DFT results

- bare Mo(110) surface, reaction MoO2Cl2 → MoO2Cl2* (between the inhibitors) at a full inhibitor layer of trimethoxy(propyl)silane (bound by Si(nPr)(OMe)3 → SiC5H13O2* + CH2O* + ½ H2; 2.0 per nm²), 1.54 nm² supercell: r²SCAN+rVV10 (remark: not checked against measurements; the top may be a constrained point on the way into the layer) ETS − E(separated reactants) -1.06 eV
- Si40C44H60 model of a-SiC:H at 42 at% H, reaction Si-H + HF → Si-F + H2 of one molecule with one Si-H bond, 3-bond average, typical sites: PBE0-D3(BJ) on r²SCAN+rVV10 geometries (remark: barely checked against measurements; the glass is a bond-switching model; probably about 0.2 eV too low, to judge by coupled cluster on molecules) barrier height ΔE‡ relative to the infinitely separated molecule and glass 1.47 eV, energy barrier relative to the most stable pre-reaction complex at the bond 1.77 eV
- non-crystalline HfO2 with 6.7 surface OH groups per square nanometer, reaction [C4H10O3P]H* + Hf(MeCp)2Me(OMe) → [C4H10O3P]Hf(MeCp)2(OMe)* + CH4 (Hf(MeCp)2Me(OMe) = methoxo(methyl)bis(methylcyclopentadienyl)hafnium) at a full inhibitor layer of butylphosphonic acid (bound by BuPO3H2 + OH* → PC4H10O3* + H2O; 3.3 per nm²), 1.19 nm² supercell: ωB97M-V//r²SCAN+rVV10 (remark: not checked against measurements; one patch of a glass that a learned potential made) ETS − E(separated reactants) 0.01 eV, activation barrier from the adsorbed state 1.07 eV
- bare C54-TiSi2(001), reaction [C2H3O2]* + Ru(tmm)(CO)3 → [C2H3O2]Ru(tmm)(CO)2* + CO (Ru(tmm)(CO)3 = tricarbonyl(trimethylenemethane)ruthenium) at a full inhibitor layer of acetic acid (bound by AcOH → C2H3O2* + H*; 3.2 per nm²), 1.57 nm² cell: optB88-vdW//r²SCAN+rVV10 (remark: not checked against measurements; the slab has a lower form) ETS − E(separated reactants) 0.88 eV, activation barrier from the adsorbed state 1.76 eV, reaction energy from the separated reactants to the adsorbed products -0.62 eV, reaction energy including product desorption, relative to the separated reactants 0.45 eV
- amorphous Si3N4 with 4.3 NH2 and 4.3 NH per nm², reaction N-H* + Hf(NMe2)4 → N-Hf(NMe2)3* + HNMe2 (Hf(NMe2)4 = tetrakis(dimethylamido)hafnium) at a full inhibitor layer of butylamine (bound by BuNH2 → C4H11N*; 1.7 per nm²), less one molecule per cell,, 1.16 nm² cell: r²SCAN+rVV10 (remark: not checked against measurements; its edge-sharing tetrahedra may be unusually reactive; one patch of a glass that a learned potential made; the slab has a lower form) ETS − E(separated reactants) -1.14 eV, activation barrier from the adsorbed state 0.39 eV, ΔE‡ shift of the TS level by the inhibitor (inhibited − uninhibited, best site on each) -0.23 eV, reaction energy from the separated reactants to the adsorbed products -1.17 eV, reaction energy including product desorption, relative to the separated reactants -1.33 eV
- clean (001) surface of silicon with 2×1 periodicity, reaction PH3(g) → PH2* + H* (dissociative adsorption; PH2 goes to the Si atom and H to the Ga atom) at the two atoms of one dimer (bare Si and bare Ga), 2.36 nm² surface cell: HSE06-D3(BJ)//r²SCAN+rVV10 (remark: r2SCAN+rVV10 missed its lab check on barriers) saddle-point energy relative to the separated reactants -0.04 eV, activation energy for the back reaction 1.44 eV
- HfSiO4 with an amorphous structure, reaction Si-O + H2O → Si-OH + H-O of one molecule with one Si-O bond, representative scissile bond of 1.62 Å, attacked Si center 4-fold coordinated by O, departing O 2-fold by Si with a bond angle of 133°: r²SCAN on r²SCAN+rVV10 geometries (remark: barely checked against measurements; a learned potential made the glass; probably about 0.2 eV too low, to judge by coupled cluster on molecules; the search is unsure in glasses with a metal) barrier height ΔE‡ relative to the infinitely separated molecule and glass 1.58 eV, energy barrier relative to the most stable pre-reaction complex at the bond 1.81 eV
- non-crystalline Al2O3 with 7.2 surface OH groups per square nanometer, reaction O-[C3H9Si]* + MoO2Cl2 → O-MoO2Cl* + [C3H9Si]Cl at a full inhibitor layer of hexamethyldisilazane (bound by SiMe3(NHSiMe3) + H* → SiC3H9* + SiC3H11N; 2.7 per nm²), less one molecule per cell,, 1.11 nm² supercell: optB88-vdW//r²SCAN+rVV10 (remark: not checked against measurements; one patch of a glass that a learned potential made; the slab has a lower form) ETS − E(separated reactants) 0.09 eV, activation barrier from the adsorbed state 1.29 eV, reaction energy from the separated reactants to the adsorbed products -0.81 eV, reaction energy including product desorption, relative to the separated reactants -0.15 eV
- OSG (SiCOH) with two methyl groups per three Si atoms (modeled as Si27C18O45H54), reaction Si-CH3 + HF → Si-F + CH4 of one molecule with one Si-CH3 bond, single site chosen for a low-energy transition state: bond length 1.83 Å, Si under attack with 3 O and 1 C neighbors, departing C with 3 H and 1 Si neighbors and angles to the bond of 110°, 111° and 113°: PBE0-D3(BJ) on r²SCAN+rVV10 geometries (remark: barely checked against measurements; the glass is a bond-switching model; probably about 0.2 eV too low, to judge by coupled cluster on molecules) barrier height ΔE‡ relative to the infinitely separated molecule and glass 1.45 eV, energy barrier relative to the most stable pre-reaction complex at the bond 1.81 eV
- bare W(110) surface, reaction Hf(NMe2)4 → C8H23HfN4* + H* (by C-H scission; Hf(NMe2)4 = tetrakis(dimethylamido)hafnium) at a full inhibitor layer of hexanethiol (bound by HexSH → C6H13S* + ½ H2; 6.1 per nm²), less one molecule per cell,, 1.48 nm² supercell: r²SCAN+rVV10 (remark: not checked against measurements; from a constrained structure, not a true saddle; the inhibitors move aside, over an unknown barrier; the reference layer relaxed to a lower form) ETS − E(separated reactants) 4.97 eV, activation barrier from the adsorbed state 5.72 eV, ΔE‡ shift of the TS level by the inhibitor (inhibited − uninhibited, best site on each) 8.58 eV
- bare Cu(111) surface, reaction HfCp(NMe2)3 → C11H22HfN3* + H* (by C-H scission; HfCp(NMe2)3 = (cyclopentadienyl)tris(dimethylamido)hafnium) at a full inhibitor layer of butyl(dimethylamino)dimethylsilane (bound by SiMe2(nBu)(NMe2) → SiC8H20N* + ½ H2; 1.3 per nm²), less one molecule per cell,, 1.48 nm² supercell: rev-vdW-DF2//r²SCAN+rVV10 (remark: not checked against measurements) ETS − E(separated reactants) -0.34 eV, activation barrier from the adsorbed state 0.72 eV, ΔE‡ shift of the TS level by the inhibitor (inhibited − uninhibited, best site on each) 0.00 eV, reaction energy from the separated reactants to the adsorbed products -0.49 eV
- single-silanol-terminated (101) surface of α-cristobalite SiO2 with a hydroxyl density of 4.9 nm⁻², etch step (*CH2)SiF2(CH3) + HF(g) + NH3(g) → *CH3 + NH3(g) + SiF3(CH3)(g) (HF breaking the last Si-C back bond, with NH3 as the proton's relay), 1.63 nm² surface cell: HSE06-D3(BJ)//r²SCAN+rVV10 with a ωB97M-V cluster correction (remark: r2SCAN+rVV10 missed its lab check on barriers; a higher saddle may lie on the way; the saddle covers only a later part of the step) relative TS energy (separated reactants = 0) 0.18 eV